hydroxylated bixbyite Y2O3(111), with 3.1 bridging OH per nm², surface Y atom (bonded to 6 O, and to O of the adsorbate; 1.5 Å below the adsorbate-free surface's top heavy atom) beside reacted acetic acid (split into C2H3O2 (on Y) and H (on O)), coverage 0.52 per nm² / PBEsol ΔSCF on r2SCAN+rVV10 geometries (remark: its lab check passed, but had no case like this; its calibration, in a metal, may not carry over; other products may be lower; less sure for a transition metal in a compound) / Y 3d5/2 binding energy (referenced to the vacuum level of the adsorbate-free surface, calibrated to one measured line) 160.32 eV